Formula	Space group	Case	Method	Remark	Result
In2 Rh1	I4/mcm, no. 140	-	optB88-vdW	doubtful	average DOS within approximately ±0.2 eV of the Fermi level 0.553 states/eV per atom
Ru1 Ti2 W1	Fm-3m, no. 225	-	HSE	-	average DOS within approximately ±0.2 eV of the Fermi level 0.776 states/eV per atom; Fermi velocity averaged over the Fermi surface 5.507 10⁵ m/s; isotropic shear modulus μ (Hill approximation) 43.82 GPa; Young's modulus (Voigt–Reuss–Hill average) 123.4 GPa; elastic stiffness constant C<sub>11</sub> 336.4 GPa; elastic stiffness constant C<sub>12</sub> 166.2 GPa
Al2 Cu5 Zn1	Cmmm, no. 65	-	HSE	-	average DOS within approximately ±0.2 eV of the Fermi level 0.179 states/eV per atom
La1 Pt1 Zn1	P4/nmm, no. 129	-	MS-PBEl	-	average DOS within approximately ±0.2 eV of the Fermi level 0.631 states/eV per atom
ordered Hf<sub>0.5</sub>Ti<sub>0.5</sub>V<sub>2</sub>	F-43m, no. 216	-	HSE	-	average DOS within approximately ±0.2 eV of the Fermi level 1.892 states/eV per atom
ScTa5	Cmmm	on the lattice of ScMo5	rSCAN	-	average DOS within approximately ±0.2 eV of the Fermi level 1.322 states/eV per atom
A15 V<sub>3</sub>Pt	-	-0.75% strain applied along the [110] axis	TM	-	average DOS within approximately ±0.2 eV of the Fermi level 1.422 states/eV per atom
Mo1 Pt1 Te4	P-3m1, no. 164	-	DFT-LDA	-	average DOS within approximately ±0.2 eV of the Fermi level 0.602 states/eV per atom; largest on-site spin moment 0.000 μ_B
HfPd2Zn	P63/mmc	-	r²SCAN	-	average DOS within approximately ±0.2 eV of the Fermi level 0.483 states/eV per atom
YCu2Al3	P6/mmm	-	HISS	-	average DOS within approximately ±0.2 eV of the Fermi level 0.204 states/eV per atom
Sr<sub>2</sub>CuO<sub>3</sub> (distrontium cuprate)	Immm, no. 71	(001) plane strained biaxially by +1.2%	EV93	-	average DOS within approximately ±0.2 eV of the Fermi level 0.118 states/eV per atom
B1 In1 Ta1 Ti2	P4/mmm, no. 123	-	r²SCAN	-	average DOS within approximately ±0.2 eV of the Fermi level 0.635 states/eV per atom; direction-averaged ω<sub>p</sub> 2.944 eV; bare in-plane plasma frequency ω<sub>p</sub>,ab 2.838 eV; Drude ħω_p (c-axis component) 3.146 eV; orientation-averaged ρλ product 16.23 10⁻¹⁶ Ω m²; ρ<sub>0λ</sub> within the basal plane 17.32 10⁻¹⁶ Ω m²
LaLi4Ag2	I4/mmm	on the lattice of LaPd4Ag2	vdW-DF-C09	-	average DOS within approximately ±0.2 eV of the Fermi level 0.582 states/eV per atom
Au6 In1	P4/mmm, no. 123	at the lattice parameters of Au<sub>6</sub>Ag	r2SCAN+rVV10	-	average DOS within approximately ±0.2 eV of the Fermi level 0.300 states/eV per atom
Co1 Ge1 Mg1	P4/nmm, no. 129	-	GGA-PBEsol	-	average DOS within approximately ±0.2 eV of the Fermi level 0.600 states/eV per atom
CrB-type yttrium monosilicide	-	-	AM05	-	average DOS within approximately ±0.2 eV of the Fermi level 0.541 states/eV per atom; Fermi velocity averaged over the Fermi surface 4.307 10⁵ m/s